{"formula": "BaSSeSr2Te", "sg": "P1", "case": "1/1 SL", "xc": "MACE-MPA-0+D3(BJ) (machine-learned potential)", "bulk modulus [GPa]": 40}
{"formula": "ordered AlSiSb0.5P0.5", "sg": "Pm", "case": "1/1 SL", "xc": "HSE06", "formation energy [eV per atom]": -0.21}
{"formula": "CoFe2Ni4W", "sg": "P4/mmm", "case": "2/2 SL", "xc": "PET-OMat-S (machine-learned potential)", "volume [Å³ per atom]": 11.4}
{"formula": "CdTiAl2", "sg": "P4/mmm", "xc": "HSE06", "volume [Å³ per atom]": 16.8}
{"formula": "manganese diboride", "sg": "P6/mmm", "xc": "PBEsol", "remark": "not the ground state", "net magnetic moment [μB per atom]": 0.57, "experimental value": "saturation moment per atom 0.0833 μB (AlB2 type, bulk magnetic measurements)"}
{"formula": "AlIrTa3Zr3", "sg": "R32", "case": "2/2 SL", "xc": "r²SCAN", "density of states within about 0.4 eV of the Fermi level [states/eV per atom]": 0.765}
{"formula": "Ca2In2S5", "case": "isolated sheet, bilayer, one layer rotated by 180°, S directly above S", "xc": "r²SCAN+rVV10", "ionization potential [eV]": 5.90}
{"formula": "ordered Cs0.5Rb0.5CdSb", "sg": "P4mm", "xc": "HSEsol", "density of states within about 0.4 eV of the Fermi level [states/eV per atom]": 0.071, "highest zone-centre vibration of the computed cell [cm⁻¹]": 147.3}
{"formula": "ordered Sn0.5Ge0.5O2", "sg": "P-421m", "case": "2/2 SL", "xc": "PBEsol", "volume [Å³ per atom]": 10.8}
{"formula": "AgCdP2Sc", "sg": "P3m1", "xc": "RPA@r²SCAN", "formation energy [eV per atom]": -0.59}
{"formula": "ordered Sc2In0.5Ga0.5S", "sg": "P-6m2", "case": "1/1 SL", "xc": "LDA (VWN)", "density of states within about 0.4 eV of the Fermi level [states/eV per atom]": 0.580}
{"formula": "Co2MoNbRu2", "sg": "P-6m2", "case": "1/1 SL", "xc": "r²SCAN", "remark": "doubtful: the average over energy may be far from the value at the Fermi level itself, and can even change the other way", "density of states within about 0.4 eV of the Fermi level [states/eV per atom]": 0.644}